InGaZnO4 in a low-density amorphous state at 5.24 g/cm³, random O atom, pristine structure by LAK with a full core hole on r2SCAN geometries (remark: such values missed their lab check; a learned potential made the glass) -> mean O K-edge absorption onset over 64 sites (cross-section threshold 0.25 Mb, 1 eV broadening, calibrated to the measured ZnO peak) 532.04 eV, lower end of the range of oxygen K-edge onsets across 64 sites (defined at 0.25 Mb, 1 eV spectral broadening, energy axis calibrated with the measured ZnO peak) 531.27 eV, highest O K-edge XAS onset energy among 64 sites (at a cross section of 0.25 Mb, broadened by 1 eV, aligned to the experimental ZnO peak) 533.19 eV, 1σ dispersion in the onset position of the oxygen K absorption edge over 64 sites 0.48 eV, average O K-edge XAS onset for the 6 atoms with 2 Ga and 1 Zn nearest neighbors (σ_abs = 0.25 Mb, 1 eV broadening, calibrated against the measured peak of ZnO) 532.59 eV, mean O K-edge NEXAFS onset of the 3 sites having 3 Ga as bonded neighbours (threshold of 0.25 Mb, spectra broadened by 1 eV and calibrated to the experimental peak of ZnO) 533.00 eV